Simulation summary

Crystal; Space group; Case; Functional; Calculated band gap [eV]; expt.
ordered Sn0.25Si0.75; P-3m1; (10-10)-plane biaxial strain: -1%; PBE0; 1.0; -
O5 Ta2; Pmmn; -; HSE06@PBE; 4.0; O5 Ta2 (phase not stated): band gap 4.0 eV (approximate)
YLaSiGeO7; P1; +3.6% biaxial strain in the (010) plane; DFT (r2SCAN); 4.9; -
Al2 Ba1 Hf1 O6; R32; external pressure of 12 GPa; HSE06@PBE; 5.1; -
Ge1 Sc2 Se1 Te3; Imm2; +1.5% [010] uniaxial strain; DFT-PBEsol; 0.0; -
PtNi; P-3m1; -; DFT-PBE; 0.0; Pt0.5Ni0.5 (alloy, disordered fcc, Fm-3m): band gap 0 eV (a metal, no gap)
Al1 Ga1 Mg1 O4; Imma; (001)-plane biaxial strain: +2%; GLLB-SC; 6.3; -
ordered Ga0.8Al0.2P; I-4m2; -; DFT-PBEsol; 1.5; -
AlInN2; Cm; +0.75% biaxial strain in the (001) plane; hybrid DFT (HSE06); 2.3; Al0.5In0.5N (alloy, wurtzite, P63mc): optical gap 2.56 eV (film, sputtered on sapphire, degenerate n-type 10^20-10^21 cm-3, Burstein-Moss shifted)
C1 Si5; I-4m2; applied [100]–[001] shear of +0.75%; DFT (r2SCAN); 0.0; -
C2 Ti1 V1 W1; R3m; (0001)-plane biaxial strain: +2.4%; DFT (r2SCAN); 0.0; -
Ti2TaW3Al10; P4mm; -; DFT-PBE; 0.0; -